- cubic LiHfRhGe (F-43m, no. 216): vdW-DF-C09 theoretical smallest direct gap 1.960 eV
- tetragonal MgCd₃Te₄ (I-42m, no. 121): GGA-PBEsol theoretical smallest direct gap 1.073 eV
- trigonal lithium fluorosilicate (P321, no. 150): HSE06 theoretical smallest direct gap 11.03 eV
- monoclinic B₄SbAsP₂ (Pm, no. 6), strained +1.5% in shear between [010] and [001]: HSE06 theoretical smallest direct gap 1.272 eV, hole mass (harmonic mean over directions) 0.322 m_e, energy relative to the unstrained cell 1.073 meV/atom, shear stress 1.701 GPa
- tetragonal CsRbH₂Cl₄ (I422, no. 97), under 1 GPa: DD-PBE0 theoretical smallest direct gap 8.638 eV
- SrLa2Se2F4 (I4/mmm): HSEsol theoretical smallest direct gap 2.092 eV
- rhombohedral Mg₂Zn₃S₃Te₂ (R3m, no. 160): HSE06 theoretical smallest direct gap 1.561 eV
- Ga2B4As3Sb3 (P3m1): MN15-L theoretical smallest direct gap 0.721 eV
- hexagonal KBaBi (P-62m, no. 189): HSE06 theoretical smallest direct gap 0.753 eV, hole mass (harmonic mean over directions) 0.255 m_e
- orthorhombic LiTaS₃ (Pnma, no. 62), (010) in-plane biaxial strain of +1%: CAM-B3LYP theoretical smallest direct gap 4.369 eV
- orthorhombic PbNb₆O₁₆ (Amm2, no. 38): r²SCAN theoretical smallest direct gap 2.734 eV
- orthorhombic C₃H₂₀N₄O₁₀ (Fmm2, no. 42), under 3 GPa: HSE06+D3(BJ) theoretical smallest direct gap 7.058 eV